{"compound": "monoclinic MgZn5S5Se", "space_group": "Cm", "system": "neutral Mg antisite on the Zn site (site 3 of 5), 36-atom supercell, elemental reference states", "method": "MACE-MPA-0 (machine-learned potential)", "E_form [eV]": -1.11}
{"compound": "tetragonal Hf3Fe2In", "space_group": "P4/mmm", "system": "neutral In vacancy defect, 24-atom supercell, elemental reference states", "method": "LDA", "remark": "doubtful: it includes the strain energy of another functional's geometry", "E_form [eV]": 2.77}
{"compound": "tetragonal Y2Ni4ZnAs3", "space_group": "P-4m2", "system": "neutral As vacancy defect (4-fold site), 30-atom supercell, elemental reference states", "method": "HSE06", "remark": "doubtful: it includes the strain energy of another functional's geometry", "E_form [eV]": 3.34}
{"compound": "rhombohedral Sc4Ru3Ga", "space_group": "R-3m", "system": "neutral Ru vacancy defect (8-fold site), 32-atom supercell, elemental reference states", "method": "MACE-MPA-0 (machine-learned potential)", "E_form [eV]": 1.39}
{"compound": "Ti2VMo5", "space_group": "I4/mmm", "system": "neutral Mo-on-V antisite, 32-atom cell, from the pure elements", "method": "PBEsol", "E_form [eV]": -0.16}
{"compound": "orthorhombic Sc5Sb4Bi", "space_group": "Immm", "system": "neutral Sc vacancy defect (site 1 of 3), 30-atom supercell, elemental reference states", "method": "r2SCAN", "E_form [eV]": 3.88}
{"compound": "Pt7Ge", "space_group": "Fm-3m", "system": "neutral Ge-on-Pt antisite (next to 12 Pt), 32-atom cell, Pt-rich", "method": "r2SCAN", "E_form [eV]": 0.58}
{"compound": "orthorhombic W3Ru3Pt2", "space_group": "Pmmm", "system": "neutral Pt antisite on the W site (next to 4 Pt, 4 Ru and 4 W), 32-atom supercell, elemental reference states", "method": "HSE06", "remark": "doubtful: it includes the strain energy of another functional's geometry", "E_form [eV]": -0.21}
{"compound": "cubic InNiGe", "space_group": "F-43m", "system": "neutral Ni antisite on the Ge site, 24-atom supercell, elemental reference states", "method": "BEEF-vdW", "remark": "doubtful: it includes the strain energy of another functional's geometry", "E_form [eV]": 0.52}
{"compound": "monoclinic BaH2O7Br2", "space_group": "C2/c", "system": "neutral Br vacancy defect, 24-atom supercell, elemental reference states", "method": "PBEsol", "E_form [eV]": 1.14}
{"compound": "cubic Mo3Ru", "space_group": "Pm-3n", "system": "neutral Mo antisite on the Ru site, ruthenium-rich, 32 atoms/cell", "method": "PET-OMat-S (machine-learned potential)", "E_form [eV]": 0.26}
{"compound": "trigonal PbSe", "space_group": "P-3m1", "system": "neutral Se antisite on the Pb site, lead-rich, 36 atoms/cell", "method": "HSE06", "remark": "doubtful: it includes the strain energy of another functional's geometry", "E_form [eV]": 5.08}
{"compound": "monoclinic Na2HOBr", "space_group": "P2_1/m", "system": "neutral H vacancy defect, 30-atom supercell, elemental reference states", "method": "PBEsol", "E_form [eV]": 3.20}
{"compound": "rhombohedral Mg5Zn", "space_group": "R32", "system": "neutral Mg vacancy defect (next to 10 Mg and 2 Zn), zinc-rich, 48 atoms/cell", "method": "PET-MAD-S 1.6 (machine-learned potential)", "E_form [eV]": 0.74}
{"compound": "tetragonal PaP2", "space_group": "P4/nmm", "system": "neutral Pa vacancy defect, phosphorus-rich, 24 atoms/cell", "method": "MACE-MPA-0 (machine-learned potential)", "E_form [eV]": 1.96}
{"compound": "cubic VF3", "space_group": "Pm-3m", "system": "neutral F self-interstitial, fluorine-rich, 32 atoms/cell", "method": "r2SCAN", "remark": "doubtful", "E_form [eV]": -0.13}
{"compound": "tetragonal TaPd6Al", "space_group": "P4/mmm", "system": "neutral Ta antisite on the Al site, 32-atom supercell, elemental reference states", "method": "HSE06", "remark": "doubtful: it includes the strain energy of another functional's geometry", "E_form [eV]": 2.04}
{"compound": "Pd5Zn", "space_group": "P-62m", "system": "neutral Zn vacancy, 36-atom cell, Pd-rich", "method": "HSE06", "remark": "doubtful: it includes the strain energy of another functional's geometry", "E_form [eV]": 1.51}
{"compound": "orthorhombic IrRh", "space_group": "Pmmn", "system": "neutral Ir antisite on the Rh site, iridium-rich, 32 atoms/cell", "method": "MACE-MPA-0 (machine-learned potential)", "E_form [eV]": -0.03}
{"compound": "orthorhombic SrCaAuSi3", "space_group": "Fmmm", "system": "neutral Ca antisite on the Sr site, 24-atom supercell, elemental reference states", "method": "PET-OMat-S (machine-learned potential)", "E_form [eV]": 0.01}
{"compound": "orthorhombic RhCo6Ni2Al3", "space_group": "Fmmm", "system": "neutral Al vacancy defect (next to 8 Co, 3 Ni and 1 Rh), 36-atom supercell, elemental reference states", "method": "PBEsol", "remark": "doubtful: it relaxed to a cell whose proportions differ from the given one's by over 8%", "E_form [eV]": 3.27}
{"compound": "AuBe5-type UNi5", "system": "neutral interstitial H, nickel-rich, 24 atoms/cell", "method": "LDA", "remark": "doubtful: it includes the strain energy of another functional's geometry", "E_form [eV]": -0.32}
{"compound": "hexagonal Hf4AuSnN2", "space_group": "P-6m2", "system": "neutral Hf antisite on the Au site, 32-atom supercell, elemental reference states", "method": "r2SCAN+D3(BJ)", "E_form [eV]": 1.60}
{"compound": "hexagonal ScPt2Zn3", "space_group": "P6/mmm", "system": "neutral Zn antisite on the Pt site, 36-atom supercell, elemental reference states", "method": "r2SCAN+SOC", "E_form [eV]": 0.84}